PBEsol ΔSCF on r2SCAN+rVV10 geometries gives a surface Zn atom (bonded to 3 O, and to S of the adsorbate; 0.2 Å above the adsorbate-free surface's top heavy atom) beside reacted EtSH (split into C2H5S (on Zn) and H (on O)) on pristine wurtzite ZnO(10-10) (surface coverage 0.75 nm⁻²) (remark: its lab check passed, but had no case like this; its calibration, in a metal, may not carry over; other products may be lower) a core-level Zn 2p3/2 binding energy (from the vacuum level of the adsorbate-free surface, calibrated to one measured line) of 1025.99 eV.